{"compound": "NiHf₄Ge", "space_group": "No. 97", "system": "neutral Ge_Ni, supercell size: 24 atoms, reference: pure elements", "method": "HSE", "remark": "doubtful: it includes the strain energy of another functional's geometry", "defect formation enthalpy ΔHf [eV]": -1.57}
{"compound": "InZnCsCl₆", "space_group": "No. 149", "system": "neutral Vac_Cl, supercell size: 27 atoms, reference: pure elements", "method": "HSE", "remark": "doubtful: it includes the strain energy of another functional's geometry", "defect formation enthalpy ΔHf [eV]": 2.67}